Computed values

Task: estimate the HSE06 hybrid DFT result for the Zr$_{2}$CoGa(010) surface [P2$_{1}$/m, No. 11] (7.5 Å thin film).
Answer: vacuum work function 3.89 eV

Task: estimate the LDA+U result for a two-dimensional crystal of vanadium oxydibromide [Immm, No. 71] (3 monolayers).
Answer: maximum spin magnetic moment on a single atom 1.137 μ_B

Task: estimate the DFT-LDA result for the (110) surface of Zr2Co2Sn [Cmmm] (7.4 Å film).
Answer: vacuum work function 3.86 eV

Task: estimate the DFT (PBEsol) result for Ti$_{2}$NiPd$_{3}$Si$_{2}$Ge$_{2}$ [C2, No. 5].
Answer: heat of formation -0.52 eV per atom

Task: estimate the mBEEF result for MgAg$_{5}$Zn [P4/mmm, No. 123].
Answer: mean density of states in a window of roughly ±0.4 eV centred on E$_{F}$ 0.298 states/eV per atom

Task: estimate the r2SCAN+rVV10 result for Cr$_{5}$Ir$_{4}$ [I4/mmm, No. 139].
Answer: mean density of states in a window of roughly ±0.4 eV centred on E$_{F}$ 1.151 states/eV per atom

Task: estimate the r2SCAN meta-GGA result for Bi substituting for Mn (BiMn) in CuAu-I-type MnPd (1/16 substitution).
Answer: mean density of states in a window of roughly ±0.4 eV centred on E$_{F}$ 0.333 states/eV per atom, spin polarisation of the electronic states near the Fermi level 2.98 %, total spin magnetic moment of the cell 4.085 μ_B and maximum spin magnetic moment on a single atom 4.285 μ_B

Q: What does WC give for a neutral Ba vacancy (next to 4 Ba and 4 Ca) in Ba9SrCa2 [P4/mmm] (24-atom cell)?
A: The mean density of states in a window of roughly ±0.4 eV centred on E$_{F}$ is 1.200 states/eV per atom.

Q: What does r2SCAN meta-GGA give for Li substituting for W in HfWSi [Pnma] (1 in 8)?
A: The substitutional energy is 0.82 eV.

Q: What does r2SCAN meta-GGA give for the Ti$_{2}$NbCo(110) surface [P4/mmm, No. 123] (6.4 Å thin film)?
A: The average distance from each atom to its closest neighbor is 2.539 angstrom, the slab thickness between the outermost nuclei is 4.327 angstrom and the shortest interatomic contact is 2.362 angstrom.

Q: What does r2SCAN meta-GGA give for a neutral vacant Ir site (VIr) in IrCo$_{5}$Al$_{2}$ [Amm2, No. 38] (32 atoms per supercell)?
A: The average displacement of first-nearest-neighbor atoms away from the defect site is -0.081 angstrom and the maximum atomic displacement in the host lattice is 0.200 angstrom.

Task: estimate the r2SCAN meta-GGA result for the HgZn$_{3}$S$_{3}$Se(11$\bar{2}$0) surface [R3m, No. 160] (5.9 Å thin film).
Answer: CBM depth below vacuum 3.96 eV

Task: estimate the HSE06+D3(BJ) result for a two-dimensional crystal of Ti$_{2}$VSn$_{2}$S$_{10}$ [C2/m, No. 12] (1L) (remark: doubtful: this k-mesh is coarse for a metal).
Answer: CBM depth below vacuum 5.88 eV

Q: What does SevenNet-l3i5+D3(BJ) (machine-learned potential) give for a neutral vacant Hg site (VHg) (site 1 of 4) in Hg$_{7}$STe$_{6}$ [I$\bar{4}$m2, No. 119] (28-atom simulation cell, with respect to the elemental phases)?
A: The formation energy E$_{f}$ is 0.77 eV.

Q: What does DFT (PBEsol) give for neutral H in an interstitial position (H$_{i}$) in TiGeO$_{4}$ [Cmmm, No. 65] (24-atom simulation cell, with respect to the elemental phases) (remark: doubtful)?
A: The formation energy E$_{f}$ is 0.13 eV.

Q: What does DFT (PBEsol) give for the BaAu$_{2}$Al$_{3}$(110) surface [C2/m, No. 12] (8.4 Å thin film)?
A: The surface energy is 1.02 J m-2.

Q: What does DFT (PBEsol) give for Tl substituting for Hg in CdHgTe2 [P3m1] (1 in 9) (remark: doubtful)?
A: The total spin magnetic moment of the cell is 0.500 μ_B and the maximum spin magnetic moment on a single atom is 0.083 μ_B.

Q: What does r2SCAN+D3(BJ) give for the (11-20) surface of Mg5Zn [P-6m2] (9.4 Å film)?
A: The vacuum work function is 3.52 eV.

Q: What does r2SCAN+rVV10 give for a neutral vacant Ni site (VNi) (site 3 of 3) in CoNi$_{7}$ [P$\bar{6}$m2, No. 187] (24-atom simulation cell, Ni-rich chemical potentials) (remark: doubtful: it includes the strain energy of another functional's geometry)?
A: The formation energy E$_{f}$ is 1.57 eV.

Q: What does TM give for a neutral vacant Ge site (VGe) (4-fold site) in Sr$_{2}$Au$_{4}$Ge$_{3}$As [P$\bar{4}$m2, No. 115] (30 atoms per supercell)?
A: The mean density of states in a window of roughly ±0.4 eV centred on E$_{F}$ is 0.402 states/eV per atom.

Task: estimate the DFT (PBEsol) result for a neutral Cu-on-Sc antisite (next to 2 Cu) in Sc5Cu2 [C2/c] (28-atom cell) (remark: doubtful: it relaxed to a cell whose proportions differ from the given one's by over 8%).
Answer: mean density of states in a window of roughly ±0.4 eV centred on E$_{F}$ 1.028 states/eV per atom

Task: estimate the r2SCAN+D3(BJ) result for ordered TiS$_{1.5}$Te$_{0.5}$ [Pm, No. 6].
Answer: lattice constant a 6.154 angstrom, b-axis length 3.443 angstrom, lattice parameter c 6.062 angstrom, ρ 4.131 g/cm³, average distance from each atom to its closest neighbor 2.465 angstrom and average nearest-neighbor distance around Te (CN = 3) 2.785 angstrom

Task: estimate the DFT (PBEsol) result for ZrTiNi$_{2}$Ge$_{4}$ [P4mm, No. 99].
Answer: mean density of states in a window of roughly ±0.4 eV centred on E$_{F}$ 0.669 states/eV per atom

Q: What does HSE06 hybrid DFT give for Y$_{3}$Se$_{2}$ [P$\bar{3}$m1, No. 164]?
A: The mean density of states in a window of roughly ±0.4 eV centred on E$_{F}$ is 0.579 states/eV per atom.